Computed values

formula; space group; case; functional; remark; result
Rb4Al3InBi4H4; P3m1; -; MACE-MPA-0 (machine-learned potential); -; "C44 10.03 GPa; Γ-point frequency of the computational cell's topmost phonon branch 1464 1/cm; ΔH_mix relative to RbInBiH (P3m1) and RbAlBiH (P3m1) 3.797 meV atom⁻¹; Poisson's ratio (Voigt–Reuss–Hill average) 0.301; longitudinal wave speed cL in a polycrystal 2.573 km/s; transverse acoustic velocity vT in polycrystalline form 1.373 km/s"
WMoSi3C5; R3m; -; PBEsol; doubtful: the average over energy may be far from the value at the Fermi level itself, and can even change the other way; electronic density of states near the Fermi level (within about 0.4 eV) 0.372 states/eV per atom
MnGaGe(001); I4/mmm; t_film = 5.7 Å; r2SCAN; -; "electronic density of states near the Fermi level (within about 0.2 eV) 0.385 states/eV per atom; degree of spin polarisation around EF 38.19 %; largest atomic spin magnetic moment 3.689 μB"
La2AgSn2(100); P4/mbm; t_film = 15.2 Å; r2SCAN+SOC; -; calculated bandgap energy 0.00 eV
GaAl2N3; -; (010) film, about 14 Å thick ({110} on the underlying cubic axes), with In for the outermost Al; r2SCAN; -; electron affinity 3.63 eV
Ga6PAs2Sb3; Cm; neutral Sb-site vacancy (V_Sb) (site 2 of 3), 36-atom supercell, elemental reference states; PET-OMat-S+D3(BJ) (machine-learned potential); -; formation energy 2.45 eV
Fr3IrF6; Fm-3m; neutral F-site vacancy (V_F), simulation box of 30 atoms; EV93; -; net spin magnetic moment per cell 1.064 μB
Y8PtGe3Te4; R-3m; -; r2SCAN+rVV10+SOC; -; electronic density of states near the Fermi level (within about 0.4 eV) 0.373 states/eV per atom
Ti4WC4N; R-3m; neutral N-on-C antisite (next to 3 Ti and 3 W), 40-atom cell, from the pure elements; r2SCAN; -; formation energy -1.33 eV
BaSrCl4; R-3m; -; BLYP; -; electron band mass 0.39 m_0
CrB-type SrGe; Cmcm; -; HSE06; -; electronic density of states near the Fermi level (within about 0.4 eV) 0.284 states/eV per atom
YZnAsO(11-20); R-3m; t_film = 5.9 Å; PBEsol; -; surface energy γ 0.91 J/m2
Sc3InAl2N6; Pm; Zr at the Sc position (Zr_Sc) (site 2 of 3), 1 out of 6; WC; doubtful: it includes the strain energy of another functional's geometry; substitution energy E_sub 0.94 eV
Ga3AlN2P2; R3m; -; HSE06; -; calculated bandgap energy 0.00 eV
Pb6SSe2Te3; P3m1; I at the Se position (I_Se) (site 2 of 2), 1 out of 8; r2SCAN; -; "lattice parameter a 4.496 Å; unit-cell parameter c 21.95 Å; mean dopant–neighbour distance over the 6 closest atoms 3.344 Å; relative variation of the volume per atom 1.404 %"
ZrSn2SSe5; Cm; N at the S position (N_S), N doping level: 16.7%; HSE06+D3(BJ); doubtful: the k-mesh, or the interpolation on it, may be too coarse; calculated largest gap near EF 0.813 eV
ordered Hf0.5Ti0.5Si2(110); Pmma; t_film = 7.6 Å; r2SCAN; -; work function Φ 4.25 eV
Sr2UCu2S5(010); C2/m; t_film = 3.9 Å; HSE06; -; VBM depth below vacuum 4.91 eV
ordered Zr0.5Ti0.5V2Ge2; P4/m; -; LDA; doubtful: it includes the strain energy of another functional's geometry; ΔH_mix relative to TiV2Ge2 (P4/mbm) and ZrV2Ge2 (P4/mbm) 7.793 meV atom⁻¹
KZnP; P63/mmc; (11-20) surface, 10.1 Å film; GAM; -; electron affinity 2.56 eV
GdCoSi3; I4mm; -; BEEF-vdW; -; "electronic density of states near the Fermi level (within about 0.2 eV) 0.339 states/eV per atom; degree of spin polarisation around EF -12.29 %; largest atomic spin magnetic moment 6.718 μB"
lakargiite (calcium zirconium trioxide); -; (001) surface, t_film = 8.3 Å; vdW-DF2; -; electron affinity 2.31 eV
VW4CrN6; P3m1; Ni at the Cr position (Ni_Cr), 1 out of 4; HSE06; -; "net spin magnetic moment per cell 10.94 μB; largest atomic spin magnetic moment 2.742 μB"
Co2Pt2Ni3; R-3m; -; EAM (force field); -; atomic volume 12.0 Å^3/atom